Simulation summary

## B2 YCd (space group Pm-3m), r2SCAN structure
r²SCAN + SOC results
⟨v_F⟩: 4.98 ×10⁵ m/s

## carbon interstitial impurity at the Σ75 asymmetric boundary in bcc molybdenum ((3 -4 0)/(2 -11 10), 52.2° misorientation), position 26 in the MLIP stability order of 140 sites (most stable = 1), coverage of 0.67 solute atoms per nm²
r2SCAN meta-GGA results
shortest C–Mo interatomic distance: 2.02 Å
Bader charge of the C solute: -1.57 e
C solute Voronoi volume: 9.8 Å³

## short-circuited MoN(0001)/Pca2_1-HfO2(001)/MoN(0001) heterostructure with each electrode terminated by its N plane, 8 cation planes thick, NiAs-type MoN strained to fit the film, abrupt single-domain model, polarization counted from cubic fluorite, polarity named as it started, planes counted from the interface that the polarization points away from
r²SCAN+rVV10 results
remark: not checked against measurements; the electrode is strained by up to 5.7%; the film didn't stay uniform, so its phase and any polarization are only the starting ones; an electrode reconstructed
out-of-plane polar cation–anion displacement in cation layer 2: 0.49 Å
out-of-plane polar cation–anion displacement in cation layer 3: 0.51 Å
out-of-plane polar cation–anion displacement in cation layer 4: 0.53 Å
out-of-plane polar cation–anion displacement in cation layer 5: 0.54 Å
out-of-plane polar cation–anion displacement in cation layer 6: 0.54 Å
out-of-plane polar cation–anion displacement in cation layer 7: 0.55 Å

## InGaZnO4 in the amorphous phase, O atom (bonded to 2 In and 1 Ga; 2.67 Å from the defect) at an O vacancy holding one H (charge +1; as H on metal; the missing O was bonded to 1 In, 2 Ga and 1 Zn; nearest metals Ga at 1.8 Å, Zn at 2.1 Å, In at 2.3 Å, Ga at 2.3 Å and Ga at 3.4 Å)
r2SCAN meta-GGA results
remark: such values missed their lab check; a learned potential made the glass
¹⁷O quadrupole coupling constant (C_Q): 5.14 MHz
electric-field-gradient (EFG) asymmetry η: 0.48

## Lu,Ta-codoped polar orthorhombic HfO2 (Pca2₁) with 12.5% Lu and 12.5% Ta on the cation sites, no applied stress, one SQS realization with cell contents Hf24Lu4Ta4O64
r²SCAN+rVV10 results
mean Lu charge state from Bader partitioning, positive for electron loss: 2.22 e
mean Hf charge state from Bader partitioning, positive for electron loss: 2.73 e
mean Ta charge state from Bader partitioning, positive for electron loss: 3.04 e
mean O charge state from Bader partitioning, positive for electron loss: -1.35 e

## silicon at the coincidence-lattice interface between Ru(0001) and the O-terminated (0001) face of α-quartz SiO2, most stable site, solute coverage 1 atom per 0.82 nm², 13:4 coincidence cell, 13.9° rotation, SiO2 strained -0.9% and -0.9%
r2SCAN meta-GGA results
remark: an idealized interface, with no sites tried inside the SiO2; a lower, rearranged form isn't counted
minimum Si-O distance from the solute: 1.64 Å
Bader charge of the Si solute: 2.46 e
Voronoi volume V_V of solute Si: 9.7 Å³

## HF-mediated Ge–O bond scission in the GeO2 model cluster Ge(OH)2F-OGe(OH)3 in water, 3 added explicit waters, c(etchant) = 1 mol/L, along the associative path
B3LYP-D4/C-PCM results
remark: this method missed its lab check
Gibbs energy change at 25 °C on going from the structure at the foot of the ωB97M-V barrier to the one at its top: 21.0 kJ/mol

## amorphous TiO2 with 4.1 OH per nm², reaction O-H* + RuCp2 → O-Ru(C5H5)* + CpH (RuCp2 = bis(cyclopentadienyl)ruthenium), 1.46 nm² cell
rev-vdW-DF2//r²SCAN+rVV10 results
remark: not checked against measurements; one patch of a glass that a learned potential made
ΔE, separated reactants → adsorbed products: 0.53 eV
ΔE_rxn (separated reactants → separated products): 0.99 eV
energy of desorption of the volatile product: 0.46 eV